Simulation summary

formula & space group & system & method & remark & result \\
\hline
AlN & F-43m & in shear on (111) along [-1-12], other stresses relaxed & r²SCAN & not checked against measurements; approximate; only a few wavevectors were tested & true stress at the first instability (an elastic one) 23.7 GPa; engineering shear strain at the first instability 18.6 % \\
W & Pm-3n & A15 structure, in tension along [100], other stresses relaxed & r²SCAN & not checked against measurements; approximate; only a few wavevectors were tested & true stress at the first instability (by a soft phonon) 41.2 GPa; engineering tensile strain at the first instability 13.2 % \\
niobium trialuminide (NbAl$_{3}$) & I4/mmm & D0₂₂ structure, uniaxial strain normal to (100), lateral dimensions fixed & r²SCAN & not checked against measurements; approximate; only a few wavevectors were tested & true stress at the first instability (by a soft phonon) 29.9 GPa; engineering tensile strain at the first instability 17.9 % \\
Ru & Fm-3m & under a constant hydrostatic tension of 2 GPa, in tension along [111], other stresses relaxed, stress and strain counted from the hydrostatic state & r²SCAN & not checked against measurements; approximate; only a few wavevectors were tested & true stress at the first instability (by a soft phonon) 17.4 GPa; engineering tensile strain at the first instability 3.3 % \\
beryllium oxide (BeO) & P6$_{3}$mc & wurtzite, uniaxial tension along [2$\bar{1}$$\bar{1}$0], all other stress components relaxed & r²SCAN & not checked against measurements; approximate; only a few wavevectors were tested & true stress at the first instability (an elastic one) 43.8 GPa; engineering tensile strain at the first instability 20.1 % \\
zirconium nitride (ZrN) & Fm$\bar{3}$m & [111] tensile test at a constant confining pressure of 8 GPa, other stresses relaxed, stress and strain measured from the hydrostatically compressed state & r²SCAN & not checked against measurements; approximate; only a few wavevectors were tested & true stress at the first instability (by a soft phonon) 69.2 GPa; engineering tensile strain at the first instability 21.0 % \\
WC & P-6m2 & WC-type structure, in biaxial tension in (10-10), equal strains in the plane, free along its normal & r²SCAN & not checked against measurements; approximate; only a few wavevectors were tested & true stress at the first instability (an elastic one) 61.7 GPa; engineering biaxial strain at the first instability 10.4 % \\